Computed values

r2SCAN+rVV10 predicts that the rhombohedral CdIn₄As₄S (01-120) surface (R3m) (CdIn₄As₄S-terminated, with CdIn₄As₄S beneath, from the bulk band edges) has an E_vac − E_CBM of 4.96 eV. r2SCAN+rVV10 predicts that the (101) surface of AgGaTeSe (I212121) (ending in Te over Ga, from the bulk band edges) has an E_vac − E_CBM of 4.62 eV.